First-principles data

orthorhombic CsK2Cl3(010) surface (#71) (9.8 Å thick film) was studied in GGA-PBEsol, where its γ_surf equals 0.10 J/m2.
Within HSE, triclinic Ag8Cu (#2) is found to have a DOS near EF (about ±0.2 eV) of 0.217 states/eV per atom.
monoclinic Li2MoOF5 (#8) was studied in LMBJ (remark: doubtful), where its calculated largest energy gap near the Fermi level equals 3.184 eV.
monoclinic Sr2ZnAl3(010) surface (#8) (7.0 Å thick film) was studied in r²SCAN, where its DOS near EF (about ±0.2 eV) equals 0.676 states/eV per atom.
Within r²SCAN, the (10-10) surface of MgYPd (P-62m) (19.2 Å film) is found to have a γ_surf of 1.22 J/m2.
A neutral Mg-on-Ca antisite in Ca4MgAg3 (P4/mmm) (32-atom cell, from the pure elements) was studied in GGA-PBEsol, where its formation enthalpy equals 0.22 eV.
pyrite-type MgTe2(110) surface (5.0 Å thick film) was studied in HSE06@PBE, where its conduction band minimum below the vacuum level equals 3.70 eV.
Within GAM, K2PdF3Br (Amm2) (remark: doubtful) is found to have a hole effective mass (harmonic mean over directions) of 1.839 m0.
Within HSE, a neutral Al-on-La antisite in trigonal La3RhAl3Ge2 (#157) (27-atom cell, chemical potentials of the pure elements) (remark: doubtful: it includes the strain energy of another functional's geometry) is found to have a formation enthalpy of 2.45 eV.
Within r²SCAN, tetragonal Hf5MnSb2(101) surface (#140) (4.9 Å thick film) (remark: doubtful: it includes the strain energy of another functional's geometry) is found to have a γ_surf of 1.54 J/m2.
Substitutional Sb on the Hg site (site 5 of 7) in triclinic Hg7Se2Te5 (#1) (1 of 14 replaced) was studied in HSE, where its calculated largest energy gap near the Fermi level equals 0.365 eV and its calculated E_LUMO − E_HOMO equals 0.000 eV.
hexagonal Sc3Si5 (#189) was studied in GGA-PBEsol, where its DOS near EF (about ±0.4 eV) equals 0.341 states/eV per atom.
A (110) film of MgMnRhPt (about 9 Å thick, with Cd for the outermost Mg) was studied in HSE, where its E_vac − EF equals 4.40 eV.
Within HSE, MnFe5GeGa (Amm2) is found to have a net magnetization of 2.33 Bohr magnetons per atom.
tetragonal WPd5Cu4 (#123) was studied in WC, where its DOS near EF (about ±0.2 eV) equals 0.622 states/eV per atom.
Within HSE, tetragonal CaTi2Ir3 (#123) is found to have a DOS near EF (about ±0.2 eV) of 0.370 states/eV per atom.